Calculated properties

[EAM (force field)] Pd3Ni (space group No. 129): bulk modulus = 174 GPa
[G0W0+BSE] C7H7NO3S (space group No. 2): binding energy of the lowest direct exciton = 1.993 eV, energy of the lowest bright exciton = 3.361 eV
[SevenNet-l3i5 (machine-learned potential)] MnFeCoPd (space group I-4m2) (remark: not the ground state): elastic constant C11 = 136.3 GPa, elastic constant C12 = 153.1 GPa, elastic constant C13 = 125.0 GPa, elastic constant C33 = 330.9 GPa, elastic constant C44 = 9.79 GPa
[DFT (PBEsol)] Ga5N2P2As (space group Imm2), -1% uniaxial strain along [010]: mean electron effective mass = 0.07 electron masses